First-principles data

Formula & System & Functional & Remark & Result \\
\hline
a free-standing (001) film of 12 cation layers cut from tetragonal (P42/nmc) ZrO2 & indexed on a 3.6 × 3.6 × 5.2 Å cell, bare & r²SCAN+rVV10 & not checked against measurements; the k-mesh can miss a band edge & electron affinity (from the bulk band edge, mean of both faces) 3.59 eV \\
a free-standing (010) film of 6 cation layers cut from polar orthorhombic (Pca21) HfO2 & polar axis c, with 1 × (O added as a peroxide) on each face per 26 Å² cell & HSE06 on r²SCAN+rVV10 geometries & not checked against measurements; the k-mesh can miss a band edge & electron affinity (from the bulk band edge, mean of both faces) 2.41 eV \\
freestanding Hf$_{0.5}$Zr$_{0.5}$O$_2$ membrane with (111) faces and 5 cation layers, derived from the polar oIII polymorph (Pca2_1) & polar axis c, Hf and Zr in alternate planes, with 1 × (O²⁻ added on the positive face and O²⁻ taken off on the negative face) per 45 Å² cell & one-shot HSE06 on r²SCAN+rVV10 orbitals and geometries & not checked against measurements; it may have no barrier to the lower form; only metastable; the k-mesh can miss a band edge & electron affinity (from the bulk band edge, polarization's positive face) 3.56 eV; electron affinity (from the bulk band edge, polarization's negative face) 0.61 eV \\
freestanding (001)-oriented rutile TiO$_2$ (P42/mnm) film 3 cation layers thick & unpassivated, symmetry enforced & one-shot HSE06 on r²SCAN+rVV10 orbitals and geometries & not checked against measurements; one-shot gaps come out too wide in this compound; keeps its phase only while its symmetry is held; the k-mesh can miss a band edge & electron affinity (from the bulk band edge, mean of both faces) 2.69 eV \\